Computed values

- BN (space group F-43m), Si on B's site next to a vacancy of B, charge 0, spin 1, about Cs symmetry, nucleus: B with 4 N at 1.52 to 1.59 Å, 3.06 Å from the atom with the most spin, mean of 2 alike: PBEsol on HSE06 geometries ¹¹B isotropic HFCC -4.27 MHz, ¹¹B anisotropic hyperfine constant b (A∥ = a + 2b) 1.14 MHz, e²qQ/h for ¹¹B -0.53 MHz, Voronoi spin population of the atom 0.004 electrons